Formula; Symmetry; System; Method; Remark; Result
CoAl (cobalt aluminide); #221; freestanding 1.2-nm-thick (110)-oriented thin film, 6-atomic-layer slab, ordered O adsorption on the top side at a coverage of 8.9 × 10¹⁴ atoms/cm²; DFT-PBEsol; this method missed its lab check on elements' work functions; average work function of the top and bottom surfaces 5.40 eV
bare molybdenum(110); -; full inhibitor layer of trimethoxy(phenyl)silane (bound by SiPh(OMe)3 → SiC9H13O3* + ½ H2), in-plane cell area 1.54 nm², areal density of 1.3 molecules/nm²; r2SCAN+rVV10; -; electronic work function (eWF) 2.98 eV
an adlayer of OH on Al-terminated RuAl(100); -; 1.07 nm² cell; rev-vdW-DF2; -; "WF at 7.4 per nm² 3.48 eV; average net Bader charge on each adsorbate at 7.4 nm^-2 -0.90 e; WF at 14.9 per nm² 3.60 eV; average net Bader charge on each adsorbate at 14.9 nm^-2 -0.86 e"
an adlayer of Cp on Al-terminated γ-TiAl(110); -; 1.83 nm² cell; rev-vdW-DF2; -; "WF at 0.5 per nm² 4.24 eV; average net Bader charge on each adsorbate at 0.5 nm^-2 -0.75 e; WF at 1.1 per nm² 4.24 eV; average net Bader charge on each adsorbate at 1.1 nm^-2 -0.75 e; WF at 1.6 per nm² 4.24 eV; average net Bader charge on each adsorbate at 1.6 nm^-2 -0.75 e"
Si-terminated tetragonal MoSi2(112) with an adlayer of P atoms; -; 1.24 nm² of surface per periodic cell; rev-vdW-DF2; "the surface itself rearranges; at best metastable in rev-vdW-DF2; may be far too high, as forms that rebuild the surface were set aside"; "WF at 16.9 per nm² 4.79 eV; average net Bader charge on each adsorbate at 16.9 nm^-2 -0.29 e"
an adlayer of SiF on Rh(211); -; 1.07 nm² cell; rev-vdW-DF2; "the surface itself rearranges; at best metastable in rev-vdW-DF2; a forced packing, past saturation"; "WF at 13.1 per nm² 6.54 eV; average net Bader charge on each adsorbate at 13.1 nm^-2 0.67 e"
adsorbate-free Al(100); -; simulation cell with a 1.27 nm² cross-section parallel to the surface; RPBE//r2SCAN+rVV10; -; vacuum level relative to the Fermi level 4.24 eV
WSi2 (tungsten disilicide); #139; freestanding 0.68-nm-thick (110)-oriented thin film, 3 monolayers; PBEsol on rescaled r2SCAN geometries; this method missed its lab check on elements' work functions; workfunction ϕ 4.37 eV
W (tungsten); #229; freestanding 0.48-nm-thick (100)-oriented thin film, 3 monolayers; PBEsol on rescaled r2SCAN geometries; this method missed its lab check on elements' work functions; workfunction ϕ 4.22 eV
H adsorbed on clean Cu(111), coverage 4.6 nm⁻²; -; simulation cell with a 0.66 nm² cross-section parallel to the surface; r2SCAN+rVV10; this method missed its lab check on level shifts; "vacuum level relative to the Fermi level 4.93 eV; ΔWF vs. unmodified surface -0.02 eV"
Ru; P63/mmc; free-standing 0.64 nm thick (0001) film, 3 atomic layers; DFT-r2SCAN; this method missed its lab check on elements' work functions; workfunction ϕ 4.96 eV
IrSi(011) (Si termination, axes b < a < c) with a CN adlayer; -; 1.57 nm² of surface per periodic cell; rev-vdW-DF2; -; "WF at 10.2 per nm² 9.16 eV; average net Bader charge on each adsorbate at 10.2 nm^-2 -0.56 e"